According to rev-vdW-DF2//r²SCAN+rVV10, the reaction O-H* + HfCp2Me2 → O-Hf(C5H5)2Me* + CH4 (HfCp2Me2 = bis(cyclopentadienyl)dimethylhafnium) on a-SiO2 slab with 4.1 surface OH per nm² (A = 1.45 nm² per cell) (remark: r2SCAN+rVV10 missed its lab check on barriers; a lower path may exist; one patch of a glass that a learned potential made; the slab has a lower form) has an activation barrier relative to the adsorbed state of 0.36 eV and a ΔE‡ relative to the separated reactants of -0.72 eV.

At the rev-vdW-DF2//r²SCAN+rVV10 level, the etch step (*Si)GeH2F → *SiF + GeH2(g) (GeH2 leaving) on slab of Si(111) whose top-layer atoms are each capped with one H (simulation cell of 1.15 nm²) (remark: r2SCAN+rVV10 missed its lab check on barriers; the products lie above the transition state; the saddle covers only part of the step) shows an energy barrier of 1.29 eV and an overall activation energy (maximum energy rise from any state to any later state, desorption included) of 1.47 eV.